compound, space group, case, method, remark, result
V5W4, P-3m1, -, r2SCAN meta-GGA, -, ρph(300 K) in the ab plane 11.67 micro-ohm cm; phonon-limited resistivity along the c axis at room temperature 14.16 micro-ohm cm; electron-phonon coupling strength λ 0.616; electron mean free path (EMFP) at room temperature 5.848 nm
KRuO3, P2_1/m, -, TPSS, -, density of states N(E) averaged over approximately EF ± 0.2 eV 0.434 states/eV per atom; spin polarisation of the electronic states near the Fermi level 91.84 %; max. atomic spin moment ms 0.593 μ_B
Pd3Ge, Pm-3m, -, r2SCAN meta-GGA, -, wavenumber of the lowest-lying optical phonon at the Brillouin zone centre (negative if imaginary) 49.83 1/cm
SbSeCl, C2/m, -, r2SCAN+D3(BJ), without LO-TO splitting, maximum zone-center phonon frequency (no LO-TO splitting) 230 1/cm
τ-manganese aluminum, -, "ε_[100] = +0.5%, uniaxial", DFT (PBEsol), -, magnetic moment 1.14 Bohr magnetons per atom
Li2MgGeTe4, I-4, biaxially strained by +1% in the (001) plane, DFT (PBEsol), -, average volume per atom 30.9 Å³ per atom
Ag3AuTeSe, R3, biaxially strained by +1.6% in the (0001) plane, r2SCAN meta-GGA, -, E(ε) − E(0) 2.886 meV per atom; average in-plane stress (tensile positive) 1.186 GPa
W8Hg, I4/mmm, "ε = +3.6% along [001], all other strain components zero", DFT (PBEsol), without LO-TO splitting, maximum zone-center phonon frequency (no LO-TO splitting) 203 1/cm